According to DFT (PBEsol), YCoAl2 (space group Cmcm) (+1% uniaxial strain along [100]) has an atomic volume of 17.2 Å3/atom.